First-principles data

| compound | symmetry | system | functional | remark | result |
|---|---|---|---|---|---|
| MnCr<sub>2</sub> | Cmcm | - | PBEsol+DMFT | - | largest persistent d-electron local moment in the paramagnet 0.424 Bohr magnetons; max. instantaneous d moment 2.011 Bohr magnetons; mass enhancement m*/m 1.389 |
| MoGeC2 | P3m1 | - | PBEsol+DMFT | - | largest persistent d-electron local moment in the paramagnet 0.166 Bohr magnetons; max. instantaneous d moment 1.750 Bohr magnetons; mass enhancement m*/m 1.124 |
| Ru<sub>2</sub>V | Immm | - | PBEsol+DMFT | - | largest persistent d-electron local moment in the paramagnet 0.318 Bohr magnetons; max. instantaneous d moment 1.861 Bohr magnetons; mass enhancement m*/m 1.268 |
| wolframite nickel tungstate | - | -3% (100) biaxial strain | PBEsol+DMFT | not the ground state | largest persistent d-electron local moment in the paramagnet 1.839 Bohr magnetons; max. instantaneous d moment 1.888 Bohr magnetons |
| NbWGeSi<sub>3</sub> | P4/mmm | - | PBEsol+DMFT | - | largest persistent d-electron local moment in the paramagnet 0.129 Bohr magnetons; max. instantaneous d moment 1.716 Bohr magnetons; mass enhancement m*/m 1.043 |
| SrNi2Si2N | I4/mmm | +3% uniaxial strain along [100], other dimensions held | PBEsol+DMFT | - | largest persistent d-electron local moment in the paramagnet 0.060 Bohr magnetons; max. instantaneous d moment 0.977 Bohr magnetons; mass enhancement m*/m 1.176 |
| YRuO3 | Pnma | +2.4% biaxial strain in the (010) plane | PBEsol+DMFT | - | largest persistent d-electron local moment in the paramagnet 0.798 Bohr magnetons; max. instantaneous d moment 1.421 Bohr magnetons; mass enhancement m*/m 3.086 |
| SnRu<sub>2</sub>Mn | R-3m | - | PBEsol+DMFT | - | largest persistent d-electron local moment in the paramagnet 3.398 Bohr magnetons; max. instantaneous d moment 3.602 Bohr magnetons |
| PdCo<sub>3</sub>Ni<sub>2</sub> | P-6m2 | -1% (11-20) biaxial strain | PBEsol+DMFT | - | largest persistent d-electron local moment in the paramagnet 1.261 Bohr magnetons; max. instantaneous d moment 1.764 Bohr magnetons; mass enhancement m*/m 2.884 |
| CuNiSb<sub>2</sub> | P-3m1 | - | PBEsol+DMFT | - | largest persistent d-electron local moment in the paramagnet 0.044 Bohr magnetons; max. instantaneous d moment 0.958 Bohr magnetons; mass enhancement m*/m 1.093 |
| TiMoSSe3 | P3m1 | -0.8% biaxial strain in the (0001) plane | PBEsol+DMFT | - | largest persistent d-electron local moment in the paramagnet 0.074 Bohr magnetons |
| CsCl-type CoSi | Pm-3m | -0.5% uniaxial strain along [001] | PBEsol+DMFT | - | largest persistent d-electron local moment in the paramagnet 0.255 Bohr magnetons; max. instantaneous d moment 1.312 Bohr magnetons; mass enhancement m*/m 1.451 |